Simulation summary

| Compound | Symmetry | System | Theory | Specific surface energy [J m-2] |
|---|---|---|---|---|
| tetragonal Zr₂AlSi₂ | P4/mbm, tetragonal | (100) face | DFT-r2SCAN | 1.34 |